DFT results

A Ga atom (bonded to 4 O at 1.80 to 1.93 Å) in InGaZnO4 (amorphous, low density, 4.75 g/cm³) (quenched, defect-free, sample ID 5) was studied in r2SCAN (remark: such values missed their lab check; a learned potential made the glass; the sign means little, as η is near 1), where its quadrupole coupling C_Q of ⁷¹Ga equals -22.9 MHz and its field-gradient asymmetry η equals 0.96.